Task: estimate the r2SCAN result for the (11-20) surface of CaCdPH (P63mc) (10.5 Å film).
Answer: conduction band minimum below the vacuum level 2.80 eV

Task: estimate the r²SCAN+D3(BJ)-ATM result for the (100) surface plane of Li₂RbF₃ (I4/mmm) (5.8 Å thick film).
Answer: conduction band minimum below the vacuum level 0.56 eV

Q: What does sX-LDA give for the (110) surface of NaCaP (F-43m) (14.2 Å film)?
A: The conduction band minimum below the vacuum level is 2.73 eV.

Task: estimate the r2SCAN result for a sheet of CdSn7O8 (Pmm2) (1 layer) (remark: doubtful).
Answer: conduction band minimum below the vacuum level 3.81 eV

Task: estimate the TASK result for a 2D slab of WSSe.
Answer: conduction band minimum below the vacuum level 3.62 eV

Task: estimate the HISS result for the (100) surface plane of CoNaF₃ (Pnma) (11.2 Å thick film) (remark: not the ground state).
Answer: conduction band minimum below the vacuum level 1.84 eV

Q: What does HSE06 give for the (111) surface plane of RuMg₂H₆ (Fm3̄m) (3.8 Å thick film)?
A: The conduction band minimum below the vacuum level is 1.34 eV.

Q: What does r2SCAN give for the (112̄0) surface plane of KHBr₂ (P6₃/mmc) (12.8 Å thick film)?
A: The conduction band minimum below the vacuum level is 1.43 eV.

Task: estimate the HSE06 result for the (001) surface plane of IrYO₄ (P2₁/c) (3.6 Å thick film).
Answer: conduction band minimum below the vacuum level 4.05 eV

Task: estimate the r2SCAN result for the (100) surface of MgCd2S3 (Cmc21) (12.2 Å film).
Answer: conduction band minimum below the vacuum level 3.93 eV

Q: What does HSEsol give for a 2D slab of MnTe₂S₆ (C2/m) (1 ML)?
A: The conduction band minimum below the vacuum level is 5.72 eV.

Q: What does HSE06 give for neutral P on the S site in a sheet of CdAg₂P₂S₆ (supercell of 33 atoms) (remark: doubtful)?
A: The conduction band minimum below the vacuum level is 5.13 eV.

Task: estimate the HISS result for the (112̄0) surface plane of ordered Hg₀.₆Zn₀.₄Te (R3m) (4.5 Å thick film).
Answer: conduction band minimum below the vacuum level 3.25 eV

Q: What does r2SCAN give for the (010) surface of YHOSe (P21/m) (9.9 Å film)?
A: The conduction band minimum below the vacuum level is 2.16 eV.

Task: estimate the mBEEF result for a 2D slab of SnHf₂Se₆ (C2/m) (2-layer).
Answer: conduction band minimum below the vacuum level 5.55 eV

Task: estimate the r²SCAN+rVV10 result for the (11-20) surface of Pb4CdSTe4 (R-3m) (4.4 Å film).
Answer: conduction band minimum below the vacuum level 3.51 eV

Task: estimate the vdW-DF3-opt2 result for the (10-10) surface of AlSiO3 (P-31m) (12.3 Å film).
Answer: conduction band minimum below the vacuum level 2.51 eV

Q: What does r2SCAN give for the (110) surface plane of ordered Sr₀.₈Ca₀.₂O (I4/m) (16.9 Å thick film)?
A: The conduction band minimum below the vacuum level is 0.81 eV.

Task: estimate the HSE06 result for the (110) surface plane of In₂AsBi (I4̄2d) (6.9 Å thick film).
Answer: conduction band minimum below the vacuum level 4.11 eV

Q: What does HSE06 give for the (010) surface plane of Au₂Rb₄O (C2/m) (4.3 Å thick film)?
A: The conduction band minimum below the vacuum level is 0.88 eV.

Q: What does HSE06+D3 give for a 2D slab of LiH₂N (C2/c) (2-layer)?
A: The conduction band minimum below the vacuum level is 1.10 eV.

Q: What does TASK give for the (11-20) surface of Ga2Al3As2Sb3 (R3m) (6.3 Å film)?
A: The conduction band minimum below the vacuum level is 4.49 eV.

Task: estimate the LDA result for the (112̄0) surface plane of PbGeTeO₆ (P312) (7.7 Å thick film).
Answer: conduction band minimum below the vacuum level 4.80 eV

Task: estimate the HISS result for neutral Pd on the Se site in a sheet of PdSeO₃ (palladium selenite) (supercell of 40 atoms).
Answer: conduction band minimum below the vacuum level 4.88 eV